First-principles data

formula, symmetry, case, method, remark, result
BaSrRh2O6, P3m1, -, LDA, -, electronic DOS in a window of about ±0.2 eV centered on the Fermi energy 0.561 states/eV per atom
RbCuInF₆, P312, -, SevenNet-0 (machine-learned potential), -, volume per atom 18.2 Å³ per atom
YScGaN₃, Imm2, at p = 10 GPa, HSE, -, calculated energy band gap 1.95 eV
Sc₃CoAu₂, P4/mmm, -, LDA, -, electronic DOS in a window of about ±0.2 eV centered on the Fermi energy 0.825 states/eV per atom; DOS spin polarization near EF -1.22 %; maximum local spin moment 0.248 Bohr magnetons
SnSi₂O₆, C222, -, SCAN, -, effective mass of electrons 0.61 m₀
RuIn3, P42/mnm, -, r²SCAN, -, volume per atom 22.6 Å³ per atom
TaPtSe₄, P-3m1, "P-3m1 site ordering, fraction of unlike pairs = 50%", PET-OMat-S (machine-learned potential), doubtful: it includes the strain energy of another functional's geometry, ΔE relative to the P-3m1 ordered structure (0% unlike pairs) 62.23 meV atom⁻¹
V2CuZn, Ama2, -, RPA@r2SCAN, -, formation energy 0.15 eV/atom
MnAl, Pm-3m, -, PBEsol+DMFT, -, largest screened d-shell local moment in the paramagnetic phase 1.969 Bohr magnetons; max. instantaneous d moment 2.573 Bohr magnetons; ratio of the quasiparticle effective mass to the band mass 4.317
RhCo₃Ni₂Ga₆, I4/mmm, "(110) biaxial strain, ε = +3%", HSE, -, electronic DOS in a window of about ±0.4 eV centered on the Fermi energy 0.233 states/eV per atom; DOS spin polarization near EF 4.91 %; maximum local spin moment 1.595 Bohr magnetons
Ag₃SO₄F, P-43m, -, GGA-PBEsol, -, "elastic constant C44 3.66 GPa; Poisson's ratio from the Hill-averaged bulk and shear moduli 0.475; polycrystalline longitudinal sound velocity 3.685 km/s; speed of sound (shear waves, polycrystal) 0.810 km/s; θD^el 115.7 K"
Mn₃B₇O₁₃Br, F-43c, up-up-down spin configuration, PBEsol+U, -, magnetic moment 0.21 μB per atom